Calculated properties

When neutral Au_Ag in Sn4AgAuPd2 (P2/m) (supercell size: 32 atoms) is calculated with r²SCAN, the avg. 1NN radial relaxation around the defect (+ outward, − inward) is -0.012 Å and the maximum host-atom displacement is 0.037 Å.
When neutral Va_Rh in Hg2Rh (P4/mmm) (supercell size: 24 atoms) is calculated with r²SCAN, the avg. 1NN radial relaxation around the defect (+ outward, − inward) is -0.047 Å and the maximum host-atom displacement is 0.066 Å.
When neutral Va_I (site 2 of 2) in GaCuCl2I2 (P1) (supercell size: 36 atoms) is calculated with r²SCAN, the avg. 1NN radial relaxation around the defect (+ outward, − inward) is 0.388 Å and the maximum host-atom displacement is 0.985 Å.
When neutral In_Ga (site 2 of 3) in Ga5InP6 (P2) (supercell size: 24 atoms) is calculated with r²SCAN, the avg. 1NN radial relaxation around the defect (+ outward, − inward) is 0.126 Å and the maximum host-atom displacement is 0.132 Å.
We ran r²SCAN on neutral Va_Nb (site 1 of 2) in AlNb4C2As (P-6m2) (supercell size: 32 atoms) and found that its avg. 1NN radial relaxation around the defect (+ outward, − inward) is 0.000 Å and its maximum host-atom displacement is 0.092 Å.
When neutral S_Se (site 1 of 3) in PtSSe (P3m1) (supercell size: 36 atoms) is calculated with r2SCAN+rVV10, the avg. 1NN radial relaxation around the defect (+ outward, − inward) is -0.035 Å and the maximum host-atom displacement is 0.084 Å.
We ran r²SCAN on neutral Va_Al (next to 6 Al and 6 Cu) in Al2Cu3Ag2 (R3m) (supercell size: 28 atoms) (remark: doubtful: the cell, or its vacuum, may be too small for this result) and found that its avg. 1NN radial relaxation around the defect (+ outward, − inward) is -0.001 Å.
When a neutral Br-on-I antisite in Ba2F2BrI (P4mm) (24-atom cell) is calculated with HSE, the avg. 1NN radial relaxation around the defect (+ outward, − inward) is -0.013 Å and the maximum host-atom displacement is 0.044 Å.
When neutral Ni_Fe in Ni2Pt3Fe (Cmmm) (supercell size: 36 atoms) is calculated with r²SCAN, the avg. 1NN radial relaxation around the defect (+ outward, − inward) is -0.006 Å and the maximum host-atom displacement is 0.071 Å.
When neutral Va_V (next to 6 Mo, 4 Nb and 4 V) in Mo5V5Nb2 (C2/m) (supercell size: 36 atoms) is calculated with r²SCAN, the avg. 1NN radial relaxation around the defect (+ outward, − inward) is -0.010 Å and the maximum host-atom displacement is 0.045 Å.
When a neutral Mo-on-Ir antisite (next to 12 Ir) in MoIr7 (Fm-3m) (32-atom cell) is calculated with r²SCAN, the avg. 1NN radial relaxation around the defect (+ outward, − inward) is -0.011 Å and the maximum host-atom displacement is 0.011 Å.
When neutral Va_P in InPO4 (I4_1/amd) (supercell size: 36 atoms) is calculated with r²SCAN, the avg. 1NN radial relaxation around the defect (+ outward, − inward) is -0.312 Å and the maximum host-atom displacement is 1.431 Å.
We ran r²SCAN on neutral Va_Cd (site 2 of 3) in Hg3Cd3SeTe5 (P3m1) (supercell size: 36 atoms) and found that its avg. 1NN radial relaxation around the defect (+ outward, − inward) is -0.227 Å and its maximum host-atom displacement is 0.251 Å.
When a neutral Sn vacancy (8-fold site) in CsRb3Cd2Sn2 (Pm) (32-atom cell) is calculated with r²SCAN, the avg. 1NN radial relaxation around the defect (+ outward, − inward) is -0.162 Å and the maximum host-atom displacement is 0.247 Å.
We ran r²SCAN on neutral Va_Sr in CdSr2O3 (Immm) (supercell size: 30 atoms) and found that its avg. 1NN radial relaxation around the defect (+ outward, − inward) is 0.218 Å and its maximum host-atom displacement is 0.333 Å.
When a neutral Bi-on-Ta antisite in Ba2BiTaO6 (R-3) (40-atom cell) is calculated with r²SCAN, the avg. 1NN radial relaxation around the defect (+ outward, − inward) is 0.118 Å and the maximum host-atom displacement is 0.134 Å.
When neutral Va_N (site 5 of 7) in AlGa6N7 (Cm) (supercell size: 28 atoms) is calculated with r²SCAN, the avg. 1NN radial relaxation around the defect (+ outward, − inward) is -0.058 Å and the maximum host-atom displacement is 0.081 Å.
When neutral Va_S (site 2 of 3) in ordered W0.75Mo0.25S0.75Se1.25 (P3m1) (supercell size: 36 atoms) is calculated with r2SCAN+D3(BJ), the avg. 1NN radial relaxation around the defect (+ outward, − inward) is -0.022 Å and the maximum host-atom displacement is 0.055 Å.
We ran GGA-PBEsol on neutral Va_Cu in FeCuI4 (C2) (supercell size: 36 atoms) and found that its avg. 1NN radial relaxation around the defect (+ outward, − inward) is -0.017 Å and its maximum host-atom displacement is 0.080 Å.
When neutral Pd_Rh in Pd3Rh (Pm-3m) (supercell size: 32 atoms) is calculated with r²SCAN, the avg. 1NN radial relaxation around the defect (+ outward, − inward) is 0.019 Å and the maximum host-atom displacement is 0.019 Å.
We ran r²SCAN on neutral Va_Ba in RuBa2N2 (I4/mmm) (supercell size: 25 atoms) and found that its avg. 1NN radial relaxation around the defect (+ outward, − inward) is 0.275 Å and its maximum host-atom displacement is 0.712 Å.
We ran r²SCAN on a neutral S-on-Hg antisite (next to 4 S) in Cd5Hg2S6Se (Imm2) (28-atom cell) (remark: doubtful: the cell, or its vacuum, may be too small for this result) and found that its avg. 1NN radial relaxation around the defect (+ outward, − inward) is -0.099 Å and its maximum host-atom displacement is 1.397 Å.
We ran r²SCAN on neutral Va_In in In4Y3Sr (P4/mmm) (supercell size: 32 atoms) and found that its avg. 1NN radial relaxation around the defect (+ outward, − inward) is -0.059 Å and its maximum host-atom displacement is 0.113 Å.
When neutral Co_Fe (site 3 of 3) in CoFe3 (I4/mmm) (supercell size: 32 atoms) is calculated with GGA-PBEsol, the avg. 1NN radial relaxation around the defect (+ outward, − inward) is 0.000 Å and the maximum host-atom displacement is 0.002 Å.
When neutral Ta_Mo in MoTaZr2C4 (P1) (supercell size: 32 atoms) is calculated with r²SCAN, the avg. 1NN radial relaxation around the defect (+ outward, − inward) is -0.010 Å and the maximum host-atom displacement is 0.061 Å.
We ran r2SCAN+D3(BJ) on neutral Va_Se (site 1 of 5) in ordered InGaSe2.5Te0.5 (P1) (supercell size: 30 atoms) and found that its avg. 1NN radial relaxation around the defect (+ outward, − inward) is -0.199 Å and its maximum host-atom displacement is 1.041 Å.
We ran r²SCAN on neutral Va_Ti in CoMoVTi (F-43m) (supercell size: 32 atoms) and found that its avg. 1NN radial relaxation around the defect (+ outward, − inward) is -0.034 Å and its maximum host-atom displacement is 0.113 Å.
We ran HSE on a neutral O vacancy (site 1 of 3) in BeV2O6 (C2) (36-atom cell) and found that its avg. 1NN radial relaxation around the defect (+ outward, − inward) is 0.661 Å and its maximum host-atom displacement is 1.135 Å.
We ran GGA-PBEsol on neutral Va_Cr in CrRb3H6 (Fm-3m) (supercell size: 40 atoms) and found that its avg. 1NN radial relaxation around the defect (+ outward, − inward) is -0.733 Å and its maximum host-atom displacement is 2.353 Å.
When neutral Pd_Fe (next to 3 Fe, 8 Ni and 1 Pd) in Ni7PdFe4 (P-1) (supercell size: 24 atoms) is calculated with r²SCAN, the avg. 1NN radial relaxation around the defect (+ outward, − inward) is 0.037 Å and the maximum host-atom displacement is 0.085 Å.
We ran r²SCAN on neutral Va_Bi in Bi2Ba5P (P-1) (supercell size: 32 atoms) and found that its avg. 1NN radial relaxation around the defect (+ outward, − inward) is 0.041 Å and its maximum host-atom displacement is 0.379 Å.
We ran r²SCAN on neutral Va_Sb (next to 4 In) in ordered In0.875Ga0.125As0.75Sb0.25 (Pm) (supercell size: 32 atoms) and found that its avg. 1NN radial relaxation around the defect (+ outward, − inward) is -0.335 Å and its maximum host-atom displacement is 0.654 Å.